First-principles data

MnSiN₂ (#33) / RPBE / net magnetization: 0.00 μB/atom
La₃Mn₃Al₂C₂ (#115), at 12 GPa / PBEsol / net magnetization: 0.64 μB/atom
RuNbO₄ (#65), +2.4% biaxial strain in the (100) plane, other dimensions held / revPBE / net magnetization: 0.07 μB/atom
RuFe₂Ni (#123) / r2SCAN / net magnetization: 1.87 μB/atom
Ce₂GaScO₆ (#123), at 10 GPa / LDA / net magnetization: 0.20 μB/atom
LaYFe₂O₆ (#123) / HSE06 / net magnetization: 1.00 μB/atom
MnCu3 (Cmmm), +1.5% uniaxial strain along [010] / PBEsol (remark: not the ground state) / net magnetization: 0.89 μB/atom
MnFeNi₂ (#47), +1% biaxial strain in the (001) plane / AM05 / net magnetization: 0.00 μB/atom
BaMn2As2 (I4/mmm), -1% biaxial strain in the (001) plane / LDA / net magnetization: 0.00 μB/atom
Ba₃Cr₂O₈ (#166) / LDA / net magnetization: 0.15 μB/atom
MnPt₃ (#221), on the lattice of MnNi3 / TPSS / net magnetization: 0.96 μB/atom [experimental value: unstrained MnPt3 (Cu3Au type, Pm-3m): saturation moment per atom = 1.01 μB (0 K, ordered state)]
FeNi₃B₄ (#6) / r2SCAN / net magnetization: 0.19 μB/atom
Mg₃Mn₃In₂ (#5) / PBE / net magnetization: 0.00 μB/atom
CoCuIn (#156) / PBEsol / net magnetization: 0.30 μB/atom
MnSe (#166) / LAK / net magnetization: 0.00 μB/atom
W₄CoAg (#166) / LDA / net magnetization: 0.00 μB/atom